1. W$_{2}$NaSbO$_{8}$ (C2): r²SCAN+rVV10 calculated min. direct gap 3.35 eV
2. CdIn2Cl6 (R3): DFT-HSE06 calculated min. direct gap 2.55 eV, calculated electronic band gap E$_{g}$ with SOC included 1.67 eV
3. calcium gallium oxide Ca$_{2}$Ga$_{2}$O$_{5}$ (Pnma): DFT-HSE06 calculated min. direct gap 4.05 eV, theoretical density 4.57 g/cm^3, energy above the convex hull of competing phases 24 meV atom⁻¹
4. ZrSe$_{2}$S (P2$_{1}$/m): DFT-HSE06 calculated min. direct gap 1.05 eV, calculated electronic band gap E$_{g}$ with SOC included 0.91 eV
5. lithium magnesium sulfide Li$_{2}$Mg$_{2}$S$_{3}$ (P6$_{3}$/mmc): HSE06+D3 calculated min. direct gap 5.14 eV, theoretical density 2.43 g/cm^3, energy above the convex hull of competing phases 29 meV atom⁻¹
6. manganese niobium oxide Mn$_{3}$NbO$_{8}$ (P1): DFT-HSE06 calculated min. direct gap 2.61 eV, theoretical density 5.39 g/cm^3, energy above the convex hull of competing phases 46 meV atom⁻¹
7. Na14Ho13F53 (P1): r²SCAN0 (remark: 4f levels left out) calculated min. direct gap 10.07 eV
8. cesium vanadium selenide Cs$_{4}$VSe$_{4}$ (I4$_{1}$/acd): DFT-HSE06 calculated min. direct gap 1.63 eV, calculated electronic band gap E$_{g}$ with SOC included 1.63 eV
9. Cs$_{2}$Te$_{2}$S (Cc), spin-unpolarized: r²SCAN+rVV10 calculated min. direct gap 1.14 eV
10. SrMg2Si2O7 (Cmcm): DFT-HSE06 calculated min. direct gap 6.22 eV
11. lithium zinc aluminum antimonide LiZnAlSb$_{2}$ (P-4m2): DFT-HSE06 calculated min. direct gap 1.24 eV, theoretical density 4.66 g/cm^3, energy above the convex hull of competing phases 52 meV atom⁻¹
12. Cs6BeBi2Te (R-3m): DFT-HSE06 calculated min. direct gap 1.59 eV, calculated electronic band gap E$_{g}$ with SOC included 1.10 eV
13. potassium copper phosphide K$_{3}$Cu$_{3}$P$_{2}$ (R-3m): DFT-HSE06 calculated min. direct gap 2.09 eV
14. Cu$_{2}$Na$_{2}$SeS (P-6m2): DFT-HSE06 calculated min. direct gap 1.22 eV, calculated electronic band gap E$_{g}$ with SOC included 1.18 eV
15. Bi$_{3}$LaGe$_{3}$Se$_{3}$S$_{9}$ (Cc): DFT-HSE06 calculated min. direct gap 2.41 eV
16. CsB$_{2}$AsO$_{6}$ (Pna2$_{1}$): DFT-HSE06 calculated min. direct gap 6.56 eV, calculated electronic band gap E$_{g}$ with SOC included 6.38 eV